Computed values

Formula  Space group  System  Method  Remark  Result
clean Mo(110) surface  -  C atom (bonded to 3 H and C; one of 2 alike) of intact adsorbed AlMe2(OiPr), coverage 0.89 per nm²  r²SCAN on r²SCAN+rVV10 geometries  at best metastable, as a reacted form is lower  C Bader charge (ground state) 0.05 e; QTAIM charge of C in the presence of the core hole, including the hole's charge -1.11 e; gain in QTAIM electron population of the adsorbate due to the core hole (exaggerates the charge transfer) 0.44; max–min spread in initial-state C 1s chemical shifts among like atoms 0.15 eV
α-cristobalite SiO2(101) with 4.9 single silanols per nm²  -  C atom (in C3H9Al; bonded to 3 H and Al; C-Al 1.96 Å; one of 2 alike) of the adsorbed product of the step O-SiMe3* + Al2Me6 → O-Al2Me5* + SiMe4 (earlier: SiMe3(NMe2) binds at O-H and loses NMe2 as HNMe2), coverage 0.61 per nm²  r²SCAN on r²SCAN+rVV10 geometries  the product may have lower forms  C Bader charge (ground state) -0.76 e; QTAIM charge of C in the presence of the core hole, including the hole's charge -1.36 e; gain in QTAIM electron population of the adsorbate due to the core hole (exaggerates the charge transfer) 0.06; max–min spread in initial-state C 1s chemical shifts among like atoms 0.20 eV
Si(100)-(2×1):H with H–Si–Si–H dimers  -  C atom (in C6H15O3Si; bonded to 2 H, O and C; one of 3 alike) of the adsorbed product of the step Si-H* + Si(OEt)4 → Si-Si(OEt)3* + EtOH, coverage 0.85 per nm²  r²SCAN on r²SCAN+rVV10 geometries  the product may have lower forms  C Bader charge (ground state) 0.56 e; QTAIM charge of C in the presence of the core hole, including the hole's charge -0.58 e; gain in QTAIM electron population of the adsorbate due to the core hole (exaggerates the charge transfer) 0.46
bare monoclinic HfO2(001)  -  C atom (in C2H5O; bonded to 2 H, O and C) of reacted EtOH (split into C2H5O (on Hf) and H (on O)), coverage 0.95 per nm²  r²SCAN on r²SCAN+rVV10 geometries  the surface is metastable, as it has a lower form; other products may be lower  C Bader charge (ground state) 0.47 e; QTAIM charge of C in the presence of the core hole, including the hole's charge -0.59 e; gain in QTAIM electron population of the adsorbate due to the core hole (exaggerates the charge transfer) 0.18
clean Ir(111) surface  -  C atom (bonded to H and 2 C, and to Ir of the surface; C-C 1.44 to 1.45 Å, C-surface Ir 2.34 Å) of intact adsorbed CoCp2, coverage 0.98 per nm²  r²SCAN on r²SCAN+rVV10 geometries  partly dissociated, with a bond stretched by over 18%  C Bader charge (ground state) -0.14 e; QTAIM charge of C in the presence of the core hole, including the hole's charge -1.19 e; gain in QTAIM electron population of the adsorbate due to the core hole (exaggerates the charge transfer) 0.90
hexagonal Ru  P6_3/mmc  interstitial C diffusion, at the highest saddle for diffusion along [001], C next to 3 Ru  r²SCAN  -  q_Bader(C) -0.63 e; C Bader volume 7.2 Å³
NH2/NH-terminated β-Si3N4(0001) with 6.0 NH2 nm⁻² and 6.0 NH nm⁻²  -  C atom (in C12H27HfO3; bonded to O and 3 C; one of 3 alike) of the adsorbed product of the step N-H* + Hf(OtBu)4 → N-Hf(OtBu)3* + tBuOH, coverage 0.67 per nm²  r²SCAN on r²SCAN+rVV10 geometries  the product may have lower forms  C Bader charge (ground state) 0.58 e; QTAIM charge of C in the presence of the core hole, including the hole's charge -0.51 e; gain in QTAIM electron population of the adsorbate due to the core hole (exaggerates the charge transfer) 0.11; max–min spread in initial-state C 1s chemical shifts among like atoms 0.12 eV
gaseous tris(N,N'-diisopropylformamidinato)yttrium (Y(iPr-fmd)3)  -  C atom (bonded to 3 H and C; one of 12 alike), isolated molecule  r²SCAN on r²SCAN+rVV10 geometries  -  C Bader charge (ground state) 0.00 e; QTAIM charge of C in the presence of the core hole, including the hole's charge -1.07 e